Simulation summary

r2SCAN+U run on Mn2LaBaO5 (space group P4/nmm) finished: G-modulus = 67 GPa, elastic modulus (E) = 171 GPa
PBEsol run on FeYSi (space group Pnma) finished: G-modulus = 58 GPa, elastic modulus (E) = 147 GPa
r²SCAN run on Au2BaGeS4 (space group C222_1) finished: G-modulus = 14 GPa, elastic modulus (E) = 36 GPa
r²SCAN run on Ru3CoY2 (space group R-3m) finished: G-modulus = 37 GPa, elastic modulus (E) = 102 GPa
r²SCAN run on Sc10Ti13N27 (space group C2/m) finished: G-modulus = 148 GPa, elastic modulus (E) = 357 GPa
r2SCAN+rVV10 run on Mg3SnO (space group Pm-3m) finished: G-modulus = 56 GPa, elastic modulus (E) = 136 GPa
r²SCAN run on iron monoaluminide (FeAl) (space group P4/mmm) finished: G-modulus = 58 GPa, elastic modulus (E) = 148 GPa [expt.: FeAl (Pm-3m): Young's modulus = 260 GPa]
PBEsol run on VMo2C2 (space group R-3m) finished: G-modulus = 137 GPa, elastic modulus (E) = 356 GPa
r²SCAN run on MnCoGa (space group P-3m1) finished: G-modulus = 64 GPa, elastic modulus (E) = 165 GPa
r2SCAN+U run on WB2O5 (space group P2_1/c) finished: G-modulus = 146 GPa, elastic modulus (E) = 366 GPa
r²SCAN run on PdNiSi (space group P4/nmm) finished: G-modulus = 77 GPa, elastic modulus (E) = 205 GPa
r²SCAN run on TiNb3PS5 (space group P21) finished: G-modulus = 73 GPa, elastic modulus (E) = 176 GPa
r²SCAN run on AlMn6Ti4Ge (space group Amm2) finished: G-modulus = 86 GPa, elastic modulus (E) = 191 GPa
r²SCAN run on CsMn8GaGeSe4 (space group P4/mmm) finished: G-modulus = 15 GPa, elastic modulus (E) = 37 GPa
r²SCAN run on PdMnSi (space group Pnma) finished: G-modulus = 57 GPa, elastic modulus (E) = 151 GPa
r2SCAN+U run on perovskite KNiF3 (space group Pm-3m) finished: G-modulus = 46 GPa, elastic modulus (E) = 117 GPa [expt.: shear modulus = 45.6 GPa (cubic perovskite, 298 K, Hill average of measured single-crystal elastic constants, ultrasonic pulse)]
r2SCAN+rVV10 run on Nb2Te3 (space group C2/m) finished: G-modulus = 33 GPa, elastic modulus (E) = 83 GPa
r²SCAN run on Al2CoGd (space group Cmcm) finished: G-modulus = 54 GPa, elastic modulus (E) = 135 GPa
r²SCAN run on YNiBi (space group P4/nmm) finished: G-modulus = 30 GPa, elastic modulus (E) = 79 GPa
r²SCAN run on NiCr3Ge4 (space group R3) finished: G-modulus = 70 GPa, elastic modulus (E) = 167 GPa
r2SCAN+rVV10 run on InCd2AgS4 (space group Cmmm) finished: G-modulus = 32 GPa, elastic modulus (E) = 85 GPa
r²SCAN run on Si7C (space group P-43m) finished: G-modulus = 81.9 GPa, elastic modulus (E) = 198 GPa
r²SCAN run on Al5Be20CoFe4 (space group I-4) finished: G-modulus = 154.1 GPa, elastic modulus (E) = 339 GPa
r²SCAN run on tP4-B2CO finished: G-modulus = 174 GPa, elastic modulus (E) = 437 GPa
r²SCAN run on AlCo3Zn2S8 (space group P-43m) finished: G-modulus = 60 GPa, elastic modulus (E) = 153 GPa
r²SCAN run on AlMnCrC (space group Pmma) finished: G-modulus = 119 GPa, elastic modulus (E) = 281 GPa
r2SCAN+rVV10 run on Al7Te10 (space group R32) finished: G-modulus = 17 GPa, elastic modulus (E) = 41 GPa
r²SCAN run on Co2Mn2Si (space group R-3m) finished: G-modulus = 85 GPa, elastic modulus (E) = 216 GPa
r²SCAN run on Ti2LaSrO5F (space group Pmc2_1) finished: G-modulus = 65 GPa, elastic modulus (E) = 168 GPa
r2SCAN+U run on VMnAgO4 (space group Pnma) finished: G-modulus = 35 GPa, elastic modulus (E) = 95 GPa
r²SCAN run on LiPN2 (space group Pca21) finished: G-modulus = 111 GPa, elastic modulus (E) = 264 GPa
r²SCAN run on NbO2F (space group Cc) finished: G-modulus = 43 GPa, elastic modulus (E) = 79 GPa